DFT results

When Na2La4Ta2S11O [P1] (at 6 GPa) is calculated with DFT-r2SCAN, the average volume per atom is 20.8 Å^3/atom.